Simulation summary

crystal, symmetry, case, functional, scalar surface stress ½ Tr f (positive if tensile) [N/m]
Zr2ScN3, P-3m1, "(10-11) face, outermost layer a half layer of Sc, subsurface N", DFT (r2SCAN), 1.3
Y2AlGe3, Pnma, "(101) surface, ending in Y over Y and Ge", DFT (r2SCAN), 0.4
hexagonal GeSb2Te4, R-3m, "(10-110) face, outermost layer Te, subsurface Sb", r2SCAN+rVV10, 0.0
In2BaP2, P2_1/m, "(100) face, outermost layer In, subsurface P", r2SCAN+rVV10, 0.8
rhombohedral Sn2K2O3, -, "(0001) face, outermost layer a half layer of K, subsurface Sn", DFT (r2SCAN), 0.2
SrAg, Pnma, "(001) surface, ending in half a plane of SrAg over SrAg", DFT (r2SCAN), 0.3
Cu2As, P4/nmm, "(100) face, outermost layer a half layer of Cu2As, subsurface Cu2As", DFT (r2SCAN), -0.3
CuTi2, I4/mmm, "(103) face, outermost layer CuTi2, subsurface CuTi2", DFT (r2SCAN), 1.9
PtY6Se2S3, C2/m, "(11-2) face, outermost layer PtY6Se2S3, subsurface PtY6Se2S3", DFT (r2SCAN), 1.6
Al3Fe4Ge, P4/mmm, "(001) face, outermost layer a half layer of Ge, subsurface Fe", DFT (r2SCAN), 1.9
CuTi2S4, R-3m, "(01-12) surface, ending in S over S and Cu", DFT (r2SCAN), 0.3
Mn3Sb4N4H10O2S8, P-1, "(100) face, outermost layer SbH2S, subsurface H", r2SCAN+rVV10, 0.1
Ba4CaB3N6, Im-3m, "(100) surface, ending in half a plane of Ba over N", DFT (r2SCAN), 1.1
UGd2S5, Pnma, "(001) face, outermost layer S, subsurface S and 2 S", DFT (r2SCAN), 1.4
fluorite-type CoSi2, Fm-3m, "(100) face, outermost layer a half layer of Co, subsurface 2 Si", DFT (r2SCAN), 0.8
AuCuSe4, P2_1/m, "(001) face, outermost layer Se, subsurface Cu", DFT (r2SCAN), -0.4